First-principles data

r²SCAN run on CoNi7 (#225), (110) face finished: workfunction = 4.47 eV
r²SCAN run on CoNiBe2 (#225), (110) face, spin polarization neglected finished: workfunction = 5.03 eV